Compound & Symmetry & System & Functional & Remark & Result \\
\hline
gaseous SiH2(SH) & - & name: dihydrido(sulfanyl)silicon & binary-encounter-Bethe (BEB) theory on Hartree-Fock orbitals with an ωB97M-V threshold & not checked against measurements & total electron-impact ionization cross section at 70 eV 8.22 Å²; total electron-impact ionization cross section at 100 eV 7.60 Å²; total electron-impact ionization cross section at 200 eV 5.58 Å²; total electron-impact ionization cross section at 500 eV 3.08 Å²; total electron-impact ionization cross section at 1000 eV 1.82 Å² \\
Co(PF$_3$)$_3$/CoSi(100) with mixed Co/Si termination & - & - & r2SCAN+rVV10//rev-vdW-DF2 & the same calculation in rev-vdW-DF2 missed its lab check; some starts fell apart, so it may be short-lived; the slab's lower magnetic state isn't used & formation energy (against Co(s), HF(g), PH3(g) and H2(g)) -8.31 eV \\
zircon-type hafnium silicate & - & vacancy on the oxygen sublattice, net spin 0 μB at charge +2 and 1 μB at charge +1 & HSE & one charge is never the lowest (negative U); such energies were too low in their lab check & vertical emission energy if radiative (electron capture at charge +2) 1.46 eV; vertical photoionization energy (electron release from charge +1) 6.30 eV; vertical emission energy if radiative (hole capture at charge +1) 0.95 eV; vertical photoionization energy (hole release from charge +2) 5.79 eV \\
gas-phase reaction Ga(C5Me5) → Ga + C5Me5 & - & - & ωB97M(2)//PBE0-D3(BJ) & not checked against measurements & bond dissociation enthalpy at 298 K 339.6 kJ/mol \\
monoclinic hafnium oxide & P2$_1$/c & complex formed by hydrogen in an interstitial position and a carbon dopant on an oxygen site, charge +3, at a 3-fold site of O, C1 symmetry, local vibrational mode: the 3rd highest of 5, a bend or wag of H across its bond to C & r²SCAN & - & isotope shift of the harmonic wavenumber (¹³C in place of ¹²C at the defect's C) -4.7 cm-1; isotope shift of the harmonic wavenumber (¹⁸O in place of ¹⁶O at an O 1.45 Å from the defect's C) -3.6 cm-1 \\
SiBCN glass (H atomic fraction 8%, model stoichiometry Si$_{28}$B$_{24}$N$_{54}$C$_8$H$_{10}$) & - & reaction Si-N + HF → Si-F + H-N of one molecule with one Si-N bond, at one 1.83 Å bond picked for a low product, with the attacked Si bonded to 3 N and 1 C, and the leaving N to 1 B and 2 Si at angles of 97° and 127° to the bond, before the molecule comes & r2SCAN+rVV10 & the glass is a bond-switching model & Bader charge of the attacked Si 2.99 e; Bader charge of the leaving N -2.28 e \\
COH adsorbed on Si-terminated PtSi(011) (axes b < a < c) & - & - & rev-vdW-DF2 & the surface itself rearranges & shortest bond from adsorbate C to surface Si 1.89 Å; C-O bond length within the adsorbate 1.33 Å; O-H bond length within the adsorbate 0.98 Å \\
bare Cu(111) & - & C atom (in C5CrO5; bonded to O and Cr) of reacted Cr(CO)6 (split into C5CrO5 (on Cu) and CO (on Cu)), coverage 1.14 per nm² & r2SCAN on r2SCAN+rVV10 geometries & other products may be lower & Bader charge of C (ground state) 0.95 e \\
β-Si3N4(0001) with 6.0 NH2 and 6.0 NH per nm² & - & N atom (in C7H13HfN2; bonded to 2 C and Hf; accepting an H bond from N) of the adsorbed product of the step N-Hf(C5H5)(NMe2)2* + NH3 → N-Hf(C5H5)(NH2)(NMe2)* + HNMe2 (earlier: HfCp(NMe2)3 binds at N-H and loses NMe2 as HNMe2), coverage 0.67 per nm² & HSE06 ΔSCF on r2SCAN+rVV10 geometries & its lab check passed, but had no case like this; the product may have lower forms & core-level N 1s binding energy (from the vacuum level of the adsorbate-free surface, calibrated to one measured line) 401.84 eV; core-level N 1s binding-energy shift (relative to the substrate's own line) 1.41 eV \\
low-density non-crystalline InGaZnO$_4$ (mass density 5.24 g/cm³) & - & O atom (bonded to 1 In and 2 Ga; 3.67 Å from the defect) at an O vacancy (charge 0; the missing O was bonded to 2 Ga and 1 Zn; nearest metals Zn at 1.4 Å, Ga at 1.7 Å, Ga at 2.8 Å, Ga at 3.6 Å and In at 3.7 Å) & r²SCAN & such values missed their lab check; a learned potential made the glass & quadrupole coupling C_Q of ¹⁷O 4.56 MHz; field-gradient asymmetry η 0.47 \\
hexagonal LaCu$_2$ & P6/mmm & r2SCAN structure & LAK + Boltzmann transport with a constant relaxation time & the same calculation in r2SCAN missed its lab check on Hall coefficients for a constant mean free path; the mean Hall coefficient's sign depends on the scattering that is assumed & ordinary weak-field Hall coefficient at 295 K (negative if electron-like) (field along a) -0.814 ×10⁻¹⁰ m³/C; ordinary weak-field Hall coefficient at 295 K (negative if electron-like) (field along c) -1.21 ×10⁻¹⁰ m³/C; ordinary weak-field Hall coefficient at 295 K (negative if electron-like) (averaged over directions) -0.945 ×10⁻¹⁰ m³/C \\
aqueous cleavage of the Si-O bond of SiF3-OSO2OH (a cluster model of SiO2 in sulfuric acid) by OH⁻ & - & 3 further explicit waters, etchant at 1 mol/L, associative path & ωB97M-V/C-PCM//B3LYP-D4 & this method missed its lab check & Gibbs energy of the reactant complex relative to the separated reactants (25 °C) -141.7 kJ/mol; Gibbs energy of the first intermediate relative to the separated reactants (adduct, 25 °C) -164.6 kJ/mol; Gibbs energy of the second transition state relative to the separated reactants (H transfer, 25 °C) -151.8 kJ/mol; Gibbs energy of the second intermediate relative to the separated reactants (adduct, 25 °C) -172.8 kJ/mol; Gibbs energy of the third transition state relative to the separated reactants (Si-O breaks, 25 °C) -151.6 kJ/mol; Gibbs energy of the product complex relative to the separated reactants (25 °C) -172.9 kJ/mol \\
the reaction HN(CH3)2* → N(CH3)2* + H* on Al/Sc-terminated Al3Sc(111) & - & - & r2SCAN+rVV10//rev-vdW-DF2 & not checked against measurements & reaction energy (each species adsorbed separately) -0.07 eV \\
a bilayer of MoSSe (Se-Mo-S from the bottom) on MoSSe (S-Mo-Se from the bottom) in AbA AbA stacking & - & sites lettered from the bottom, anions in capitals & r2SCAN+rVV10 & not checked against measurements & energy relative to AbA BcB stacking 64.33 meV per unit cell; interlayer spacing between the facing atomic planes 3.877 Å \\
H⁺ release from H$_2$S forming HS⁻ in aqueous medium & - & ligand, in any protonation state: sulfide & r2SCAN-D4/SMD//B3LYP-D4 with no outer waters and a literature proton hydration energy & the same calculation in ωB97M-V/SMD missed its lab check; the method's mean absolute error on like measurements is 3.4 log units & pKa at 25 °C 14.6 \\
Al$_2$O$_3$ in the amorphous state & - & one H2O molecule & PBE0-D3(BJ) on r2SCAN+rVV10 geometries & not checked against measurements; a learned potential made the glass; for the intact gas, which may also react with the glass & solution energy at the lowest site (from the free gas, negative if bound, median over 5 cells) -0.87 eV \\
gas-phase dissociative ionization e⁻ + Ru(C2Me2)(CO)4 → Ru(C2Me2)(CO)3 + CO⁺ + 2 e⁻ & - & C2Me2: 2-butyne & ωB97M-V//ωB97X-D3(BJ) & not checked against measurements & thermochemical threshold energy at 0 K 15.08 eV \\
O vacancy near the a-SiO$_2$/monolayer-MoS$_2$ interface & - & 2.7 Å into the amorphous SiO2 from interface 1, at a site bonded to 2 Si & HISS & one site in one model; one charge is only metastable; the same calculation in HSE06 missed its lab check & transition level above valence band of monolayer MoS2 (+1/0) -0.26 eV \\
amorphous In-Ga-Zn oxide (In:Ga:Zn = 1:1:4) & - & O atom (bonded to 2 In, 1 Ga and 1 Zn; 3.99 Å from the defect) at an O vacancy (charge 0; the missing O was bonded to 1 Ga and 2 Zn; nearest metals Zn at 1.5 Å, Ga at 1.6 Å, Zn at 1.8 Å, Zn at 3.4 Å and In at 3.6 Å) & LAK on r2SCAN geometries & such values missed their lab check; a learned potential made the glass & quadrupole coupling C_Q of ¹⁷O 3.29 MHz \\
silicon-I & - & complex formed by copper in an interstitial position and a zinc substitutional, charge 0, spin 1/2, about Cs symmetry, nucleus: Si with 3 Si at 2.34 to 2.36 Å, 1 Cu at 2.53 Å and 1 Zn at 2.55 Å, with the most spin, mean of 2 alike & PBEsol on HSE06 geometries & the isotropic part lacks core polarization & isotropic ²⁹Si hyperfine coupling a -41.9 MHz; axial ²⁹Si hyperfine coupling b (A∥ = a + 2b) -14.3 MHz \\
a regular C-C bond near the interface of SiO2 on the polar faces of 4H-SiC (model 4) & - & 1.1 Å into the 4H-SiC from interface 1, the Si face, (0001), of 4H-SiC against SiO2, total charge 0, reaction: C-C + HCl → C-Cl + H-C & RPBE & one path at one site in one model; not checked against measurements & energy of the initial state relative to the neutral site alone and HCl in the gas 1.94 eV; energy of the transition state relative to the neutral site alone and HCl in the gas 6.30 eV \\
clean (110) surface of tungsten & - & MoCl5 adsorbed on a full inhibitor layer of 1-hexene (bound by BuCHCH2 → C6H11* + ½ H2; 3.4 per nm²), less one molecule per cell,, 1.48 nm² cell, gas at 10 Pa & transition-state theory on r2SCAN+rVV10 & not checked against measurements; with estimated vibrations & log10 of the equilibrium fractional coverage by the intact molecule, ignoring reactions (400 °C) 0.0 \\
cubic Ta (tantalum) & Im$\bar{3}$m & tungsten diffusion via vacancies, on Ta's site, paired with a vacancy of Ta & optB86b-vdW on r2SCAN geometries & not checked against measurements & migration barrier (in all three dimensions) 1.48 eV; top of the highest hop in which the guest moves (above the lowest guest-vacancy pair) 1.48 eV; solute-vacancy binding energy (positive if they attract) 0.10 eV \\
amorphous In-Ga-Zn oxide (In:Ga:Zn = 4:1:1) & - & O atom (bonded to 3 In and 1 Zn; 3.61 Å from the defect) at interstitial H (charge +1; as a hydroxyl; nearest metals Zn at 2.4 Å, In at 2.5 Å, In at 2.6 Å, In at 2.7 Å and In at 2.7 Å) & r²SCAN & such values missed their lab check; a learned potential made the glass & quadrupole coupling C_Q of ¹⁷O -2.93 MHz; field-gradient asymmetry η 0.81 \\